Calculated properties

Compound & Space group & Case & Method & Result \\
\hline
Ge₇S₂SeTe₄ & R3m & - & vdW-DF-C09 & computed minimum direct band gap 0.658 eV \\
Co4AuSn5 & P4/mmm & on the lattice of Co4AuGa5 & GGA-PBEsol & density of states within about 0.2 eV of the Fermi energy 0.648 states/eV per atom; degree of spin polarisation around E_F -15.32 %; largest single-site spin moment (m_max) 0.190 μ_B \\